Computed values

r²SCAN predicts that Ge3SiO8 (Cmmm) has a volume of 9 Å3/atom.

r²SCAN gives CuAl6Ge2 (P-62m) a median-to-maximum ratio of the plasma frequencies along the three principal axes of 0.81, a solar absorptivity of a planar surface of 23 %, a luminous transmittance in daylight (10 nm film) of 8 %, a Q_LSP (−ε′/ε″) at 633 nm of 0.37, a 633 nm reflectivity of 71 % and a reflectivity difference ΔR between polarisations at λ = 633 nm of 4 points.

r2SCAN+rVV10 predicts that trigonal Br3 Cl3 I1 Nb3 Te1 (P-3m1) has a total magnetic moment per atom of 0.0 Bohr magnetons per atom.

r2SCAN+rVV10 gives trigonal S1 Te7 (P3221) a shear modulus G of 12 GPa and an E of 31 GPa.